Relaxed structures from a DFT study of B on C's site next to P on C's site in SiC (P63mc); 4H polytype, on the C site with 4 Si at 1.89 Å and the C site with 4 Si at 1.88 to 1.90 Å

They can include metastable forms, forms that only their symmetry keeps from distorting, and reference structures, such as a clean host or a free molecule. Many lattices were held, and may come from another functional. Learned potentials proposed many of the starting structures, and made any amorphous part.

A supercell with the defect (1 B, 78 C, 1 P and 80 Si atoms), relaxed in r2SCAN:
160
Lattice="-6.1558 10.6622 0 7.6948 -2.6655 -10.0772 -12.3116 -5.3311 0" pbc="T T T"
Si -6.17 -5.303 -10.07
Si -3.058 -5.294 -10.071
Si -0.011 -5.33 -10.076
Si -7.675 -2.687 -10.073
Si 4.613 -2.657 -10.071
Si -6.115 -0.002 -10.071
Si -7.691 2.675 -10.064
Si -4.62 2.663 -10.074
Si 1.541 2.663 -10.073
Si -3.122 5.325 -10.076
Si -4.615 -7.735 -10.009
Si -9.031 -0.111 -9.98
Si -0.206 5.215 -9.983
C -6.169 -5.303 -8.184
C -3.064 -5.299 -8.186
C -7.688 -2.667 -8.184
C -4.619 -2.662 -8.189
C -1.538 -2.652 -8.194
C 1.527 -2.665 -8.195
C 4.584 -2.667 -8.192
C -6.145 -0.003 -8.181
C -3.078 -0.004 -8.191
C 0.003 0.007 -8.196
C 3.079 0.003 -8.193
C -7.661 2.665 -8.183
C -4.609 2.663 -8.186
C -1.552 2.651 -8.191
C 1.542 2.669 -8.192
C -6.161 5.331 -8.19
C -3.093 5.323 -8.189
C -9.188 -0.037 -8.137
B -10.772 2.68 -8.138
C -0.048 5.288 -8.141
Si -6.159 -3.551 -7.553
Si -0.008 -3.554 -7.57
Si -3.076 -3.543 -7.568
Si -4.611 -0.892 -7.555
Si -1.537 -0.881 -7.57
Si 1.541 -0.886 -7.573
Si 4.62 -0.889 -7.56
Si -6.143 1.778 -7.553
Si -3.082 1.767 -7.556
Si -0.001 1.784 -7.571
Si 3.082 1.777 -7.559
Si -7.702 4.444 -7.556
Si -4.628 4.44 -7.556
Si 1.539 4.441 -7.55
Si -3.09 7.106 -7.572
Si -4.618 -6.178 -7.522
Si -7.666 -0.91 -7.521
Si -9.201 1.772 -7.538
Si -1.573 4.416 -7.529
Si -0.034 7.101 -7.543
C -7.693 -6.221 -5.662
C -9.235 -3.552 -5.664
C -6.161 -3.551 -5.658
C -3.091 -3.554 -5.679
C -10.772 -0.88 -5.66
C -4.616 -0.889 -5.661
C -1.539 -0.883 -5.678
C 1.541 -0.886 -5.68
C -6.152 1.776 -5.658
C -3.08 1.774 -5.661
C 0 1.795 -5.684
C -7.701 4.444 -5.657
C -4.624 4.442 -5.661
C -6.16 7.108 -5.677
C -3.072 7.1 -5.683
C -7.684 -0.895 -5.639
C -12.33 1.766 -5.64
C -9.215 1.769 -5.635
C -1.553 4.436 -5.649
C -10.777 4.471 -5.624
Si -1.559 -2.672 -5.085
Si 0.002 0.023 -5.086
Si -10.773 2.667 -5.058
Si -4.601 7.988 -5.088
Si -6.158 -5.326 -5.027
Si -10.771 -2.655 -5.047
Si -7.694 -2.669 -5.029
Si -4.622 -2.666 -5.042
Si -9.227 0.004 -5.029
Si -6.151 0.001 -5.031
Si -3.079 -0.002 -5.043
Si 3.082 -0.001 -5.047
Si -7.692 2.665 -5.031
Si -4.618 2.665 -5.037
Si -1.543 2.666 -5.041
Si -9.239 5.337 -5.032
Si -6.162 5.332 -5.043
Si -3.084 5.331 -5.04
Si -0.007 5.332 -5.032
Si -1.539 7.992 -5.038
C -9.234 -5.333 -3.154
C -10.773 -2.656 -3.162
C -4.624 -2.669 -3.152
C -3.08 -0.003 -3.153
C 0.001 0.029 -3.206
C -10.773 2.664 -3.157
C -1.538 2.67 -3.159
C -3.076 5.333 -3.153
C -7.724 7.982 -3.206
C -4.589 7.983 -3.208
C -7.7 -2.669 -3.144
C -12.312 -0.003 -3.145
C -9.232 0 -3.144
C -6.154 0 -3.145
C -13.851 2.665 -3.148
C -7.689 2.67 -3.144
C -4.615 2.667 -3.149
C -12.32 5.332 -3.14
C -9.235 5.332 -3.144
C -6.156 5.336 -3.146
Si -6.156 8.88 -2.78
Si -10.763 -4.428 -2.539
Si -7.697 -4.444 -2.512
Si -12.311 -1.776 -2.519
Si -9.234 -1.772 -2.518
Si -6.162 -1.778 -2.519
Si -3.089 -1.781 -2.53
Si -13.847 0.888 -2.519
Si -10.772 0.89 -2.522
Si -7.693 0.892 -2.518
Si -4.617 0.889 -2.517
Si -1.545 0.9 -2.537
Si -9.236 3.549 -2.524
Si -15.381 3.553 -2.527
Si -12.307 3.551 -2.522
Si -6.153 3.556 -2.517
Si -3.075 3.556 -2.523
Si -10.778 6.216 -2.519
Si -7.702 6.214 -2.526
Si -4.609 6.218 -2.529
C -10.733 -4.385 -0.655
C -1.575 0.941 -0.655
C -12.311 -1.773 -0.623
C -9.225 -1.756 -0.626
C -6.176 -1.775 -0.626
C -13.844 0.888 -0.624
C -10.772 0.887 -0.626
C -7.69 0.897 -0.626
C -4.62 0.89 -0.626
C -9.237 3.537 -0.629
C -15.338 3.555 -0.623
C -12.293 3.554 -0.625
C -6.152 3.559 -0.624
C -3.081 3.558 -0.63
C -13.851 6.22 -0.62
C -10.78 6.216 -0.625
C -7.723 6.179 -0.625
C -4.59 6.188 -0.628
C -9.287 8.882 -0.626
P -6.157 8.896 -0.634
Si -12.307 0 0.001
Si -9.228 0.013 -0.003
Si -6.16 0.002 -0.003
Si -10.768 2.656 -0.001
Si -7.691 2.668 -0.005
Si -4.616 2.667 -0.001
Si -9.261 5.296 -0.001
